Computed values

Calculations on monoclinic triuranium silicide (C2/m) with r2SCAN (remark: the magnetic order is undecided) yield a max. atomic moment of 1.06 μB, a Js of 0.00 T, a spin polarization ratio at the Fermi energy (absolute value) of 0.00 % and an energy advantage of parallel spin alignment over the best alternative arrangement of -1 meV per magnetic atom.
With r²SCAN+U, we obtain for monoclinic Y2NiSiO6 (C2/c) (remark: the magnetic order is undecided) a max. atomic moment of 1.70 μB, a Js of 0.18 T and an energy advantage of parallel spin alignment over the best alternative arrangement of 0.0 meV per magnetic atom.
With r2SCAN, we obtain for cubic YMn3C (Pm-3m) a max. atomic moment of 3.00 μB, a Js of 0.00 T, a spin polarization ratio at the Fermi energy (absolute value) of 0.00 % and an energy advantage of parallel spin alignment over the best alternative arrangement of -48.2 meV per magnetic atom.
With r2SCAN, we obtain for trigonal CaCoCrWSe6 (P-31c) (remark: the magnetic order is undecided) a max. atomic moment of 2.74 μB, a Js of 0.05 T, a spin polarization ratio at the Fermi energy (absolute value) of 100 % and an energy advantage of parallel spin alignment over the best alternative arrangement of -18 meV per magnetic atom.